First-principles data

Compound, Symmetry, System, Method, Remark, ΔE_sub [eV]
InGa3Sb4, Pm, "Sn substituting for Ga (site 2 of 3), 1 in 12", DFT (PBEsol), doubtful, 0.57
orthorhombic ordered In₀.₅Ga₀.₅As₀.₅Sb₀.₅, "P222₁, orthorhombic", "Te(Sb) center, 1 in 8", SevenNet-0 (machine-learned potential), -, -0.34
Pd5HgP, P4/mmm, "Au substituting for Hg, 1 in 4", DFT-LDA, doubtful: it includes the strain energy of another functional's geometry, 0.86
trigonal La₃Bi₂S, "P3̄m1, trigonal", "P(S) center, 1 in 4", DFT (PBEsol), -, 1.11
monoclinic niobium tetratelluride (NbTe₄), "C2/c, monoclinic", "Hf(Nb) center, 1 in 6", DFT (PBEsol), -, -1.04
rock-salt chromium nitride, -, "Pt(Cr) center, 1 in 16", r2SCAN+rVV10, not the ground state, 4.15
triclinic In₂Ga₅P₃Sb₄, "P1, triclinic", "Mg(Ga) center (site 3 of 5), 1 in 15", hybrid DFT (HSE06), -, 0.58
orthorhombic Y₃SbO₇, "Cmcm, orthorhombic", "Ge(Sb) center, 1 in 4", r2SCAN+rVV10, -, 1.53